DFT results

With transition-state theory on HSE06-D3(BJ)//r²SCAN+rVV10 with a ωB97M-V cluster correction, we obtain for the etch step (*NH)2(*O)SiF + HF(g) + H2O(g) → (*NH)2SiF2 + *OH + H2O(g) (HF breaking the Si-O back bond, with H2O as the proton's relay; NH in place of two of the site's O neighbours) on α-cristobalite SiO2(101) surface with 4.9 single silanols/nm² (1.63 nm² surface cell) (remark: r2SCAN+rVV10 missed its lab check on barriers; a lower path may exist) a log10 of the rate constant in s⁻¹ for reaction from the adsorbed state at 25 °C of -21.3, a log10 of the rate constant in s⁻¹ for reaction from the adsorbed state at 250 °C of -7.5 and a log10 of the rate constant in s⁻¹ for reaction from the adsorbed state at 600 °C of -0.2.